First-principles data

AlCd4LiAs4 (P-42m, tetragonal) by r2SCAN with spin-orbit coupling => E_inv (r2SCAN, negative for inverted bands) -0.61 eV
ordered Cd0.5Zn0.5O (I-42d, tetragonal) by r2SCAN with spin-orbit coupling => E_inv (r2SCAN, negative for inverted bands) 0.34 eV
NiFe3BaP12 (R-3, rhombohedral) by r2SCAN with spin-orbit coupling => E_inv (r2SCAN, negative for inverted bands) -0.32 eV
Fe3NiP10S2 (P-1) by r2SCAN with spin-orbit coupling => E_inv (r2SCAN, negative for inverted bands) -0.38 eV